[r2SCAN meta-GGA] Re diffusion along the coincidence interface of Mo(110) with Ti-terminated TiN(111), matched at 14:13 surface cells, rotated by 0.8°, TiN strained by 0.2% and -2.7% (remark: this method missed its lab check; an idealized interface; may depend on the cell's width): migration barrier of the Re interstitial or interstitialcy (along [-111]) = 0.72 eV, migration barrier of the Re interstitial or interstitialcy (along [1-12]) = 0.72 eV